DFT results

r2SCAN run on Ba2LaCu3O7 (P4mm) finished: plasma frequency = 1.53 eV, rms Fermi velocity = 3.60 ×10⁵ m/s, resistivity times mean free path = 79.0 ×10⁻¹⁶ Ω m², lowest plasma frequency = 0.04 eV, highest plasma frequency = 1.87 eV, resistivity times mean free path along best axis = 52.7 ×10⁻¹⁶ Ω m²
r2SCAN run on intermetallic FeCo5 (P4/mmm, no. 123) finished: plasma frequency = 7.18 eV, rms Fermi velocity = 5.95 ×10⁵ m/s, resistivity times mean free path = 7.32 ×10⁻¹⁶ Ω m², lowest plasma frequency = 6.72 eV, highest plasma frequency = 7.40 eV, resistivity times mean free path along best axis = 6.40 ×10⁻¹⁶ Ω m²
r2SCAN run on intermetallic CuAuZn2 (I-4m2, no. 119) finished: plasma frequency = 7.85 eV, rms Fermi velocity = 12.5 ×10⁵ m/s, resistivity times mean free path = 10.4 ×10⁻¹⁶ Ω m², lowest plasma frequency = 6.35 eV, highest plasma frequency = 8.50 eV, resistivity times mean free path along best axis = 9.26 ×10⁻¹⁶ Ω m²
r2SCAN run on ordered YIn0.25Al0.75 (P4/mmm, no. 123) finished: plasma frequency = 3.20 eV, rms Fermi velocity = 5.18 ×10⁵ m/s, resistivity times mean free path = 28.3 ×10⁻¹⁶ Ω m², lowest plasma frequency = 2.35 eV, highest plasma frequency = 3.55 eV, resistivity times mean free path along best axis = 23.0 ×10⁻¹⁶ Ω m²
r2SCAN run on nickel gallium boride Ni5GaB (P4/mmm, no. 123) finished: plasma frequency = 4.20 eV, rms Fermi velocity = 3.20 ×10⁵ m/s, resistivity times mean free path = 10.3 ×10⁻¹⁶ Ω m², lowest plasma frequency = 4.04 eV, highest plasma frequency = 4.28 eV, resistivity times mean free path along best axis = 9.92 ×10⁻¹⁶ Ω m²
r2SCAN run on CaAg6Zn6 (Immm) finished: plasma frequency = 5.89 eV, rms Fermi velocity = 8.52 ×10⁵ m/s, resistivity times mean free path = 12.8 ×10⁻¹⁶ Ω m², lowest plasma frequency = 5.73 eV, highest plasma frequency = 6.02 eV, resistivity times mean free path along best axis = 12.3 ×10⁻¹⁶ Ω m²
r2SCAN run on intermetallic HfNbRu2 (P4/mmm, no. 123) finished: plasma frequency = 4.37 eV, rms Fermi velocity = 3.86 ×10⁵ m/s, resistivity times mean free path = 11.3 ×10⁻¹⁶ Ω m², lowest plasma frequency = 4.06 eV, highest plasma frequency = 4.52 eV, resistivity times mean free path along best axis = 11.0 ×10⁻¹⁶ Ω m²
r2SCAN run on europium zirconium sulfide Eu5Zr3S12 (P-62m, no. 189) finished: plasma frequency = 0.37 eV, rms Fermi velocity = 0.37 ×10⁵ m/s, resistivity times mean free path = 148 ×10⁻¹⁶ Ω m², lowest plasma frequency = 0.31 eV, highest plasma frequency = 0.48 eV, resistivity times mean free path along best axis = 90.7 ×10⁻¹⁶ Ω m²